DFT results

| Compound | System | Method | Remark | Result |
|---|---|---|---|---|
| hydroxylated α-cristobalite SiO₂(101) (single silanols, 4.9 OH/nm²) | band of the O-H stretch of weakly hydrogen-bonded OH bonded to Si (one mode per cell) at the reacting site after the step Zn-O-H* + Hf(NMe2)4 → Zn-O-Hf(NMe2)3* + HNMe2 (earlier: ZnMe2 binds at O-H and loses Me as CH4, then H2O replaces the grafted group's Me with OH, releasing CH4), cell covering 1.6 square nanometres | GGA-PBEsol | such values missed their lab check in r2SCAN+rVV10; the product may have lower forms | wave number (harmonic) 3379 cm^-1 |
| clean Ru(0001) surface | band of the Al-O stretch of O bonded to Al, C and Ru (one mode per cell) at the reacting site after the step AlMe2(OiPr) → AlMe(OiPr)* + Me*, cell covering 1.0 square nanometres | r2SCAN+rVV10 | such values missed their lab check in r2SCAN+rVV10; the product may have lower forms | wave number (harmonic) 515 cm^-1 |
| gallium(III) nitride (GaN) | Al–N complex (Al_Ga–Nᵢ), charge +3, C3v symmetry, local vibrational mode: the highest of 6, mainly a stretch of N-N | HSE06 at r2SCAN's lattice | - | harmonic vibrational frequency (72-site supercell, single k-point) 2354 cm^-1 |
| Si(100)-(2×1) with the dangling bond of each dimer atom saturated by H | band of the skeletal bend at C bonded to three C and Hf (mixed with the motion of the slab's own bonds; the lower in wavenumber of 2 such; 2 modes per cell) at the reacting site after the step Si-H* + Hf(MeCp)2Me(OMe) → Si-Hf(MeCp)2(OMe)* + CH4, cell covering 1.2 square nanometres | GGA-PBEsol | the product may have lower forms; less sure, as it couples to atoms that were held | intensity-weighted mean harmonic frequency 321 cm^-1 |
| β-Si3N4(10-10) with 4.5 NH2 and 4.5 NH per nm² | band of the rock of CH3 bonded to Si (mixed with the antisymmetric Si-C stretch of CH3 bonded to Si; the 2nd highest in wavenumber of 3 such; 2 modes per cell) at the reacting site after the step N-H* + SiMe3(NMe2) → N-SiMe3* + HNMe2, 1.3 nm² cell | GGA-PBEsol | such values missed their lab check in r2SCAN+rVV10; the product may have lower forms | intensity-weighted mean harmonic frequency 756 cm^-1 |
| amorphous HfO2 with 6.7 OH per nm² | band of the bend of OH bonded to two Hf (mixed with the bend of OH bonded to Hf and Mo; the 3rd highest in wavenumber of 4 such; one mode per cell) at the reacting site after the step O-H* + MoO2Cl2 → O-MoO2Cl* + HCl, 1.2 nm² cell | rev-vdW-DF2 | such values missed their lab check in r2SCAN+rVV10; one small patch, and a learned potential made the glass; the product may have lower forms | wave number (harmonic) 713 cm^-1 |
| germanium (Ge) | N–O complex (N_Ge–Oᵢ), at the measured lattice, charge +1, Cs symmetry, local vibrational mode: the 3rd highest of 5, shared by the defect's O and N | HSE | - | harmonic vibrational frequency (64-site supercell, single k-point) 427 cm^-1 |